First-principles data

[PBEsol+DMFT] orthorhombic FePd2 [Pnma, orthorhombic]: calculated band-gap energy = 0.0 eV
[DFT-HSE06] rhombohedral B2GaLaO6 [R-3, rhombohedral], on the lattice of YGaB2O6: calculated band-gap energy = 7.1 eV
[DFT-HSE06] orthorhombic Cu3MoNi3Ru [Pmm2, orthorhombic]: calculated band-gap energy = 0.0 eV
[DFT-HSE06] B1 scandium monoselenide, -4.5% biaxial strain in the (111) plane, other dimensions held: calculated band-gap energy = 0.0 eV
[HSE06+D3] monoclinic Br4Cl2LuY [C2, monoclinic]: calculated band-gap energy = 5.4 eV
[SOGGA11] Zr6MnSn2 [P-62m], at 6 GPa: calculated band-gap energy = 0.0 eV
[BEEF-vdW] tetragonal FePt5 [P4/mmm, tetragonal]: calculated band-gap energy = 0.0 eV
[DFT-PBEsol] VS2, sheet: calculated band-gap energy = 0.0 eV
[mBJ] tetragonal HfO6Pb2Sr [P4mm, tetragonal]: calculated band-gap energy = 1.6 eV
[GW (G0W0@PBEsol)] cubic vanadium mononitride: calculated band-gap energy = 0.0 eV [observed: band gap = 0 eV (NaCl type, a metal, no gap)]
[DFT-HSE06] tetragonal Ga4Ge3Sr [P4/mmm, tetragonal]: calculated band-gap energy = 0.0 eV
[DFT-r2SCAN] tetragonal Li3NbO4 (lithium orthoniobate) [I-42m, tetragonal], on the lattice of Li3VO4: calculated band-gap energy = 5.8 eV
[DFT-r2SCAN] tetragonal Ni4Ru5 [I4/mmm, tetragonal]: calculated band-gap energy = 0.0 eV
[r2SCAN0] hexagonal ordered CsZnAs0.5P0.5 [P-6m2, hexagonal]: calculated band-gap energy = 1.8 eV
[DFT-HSE06] rhombohedral F3H6O3V [R3m, rhombohedral], at 6 GPa (remark: doubtful): calculated band-gap energy = 3.4 eV
[DFT-PBEsol] trigonal ordered Al0.5Ga0.5N [P3m1, trigonal]: calculated band-gap energy = 2.8 eV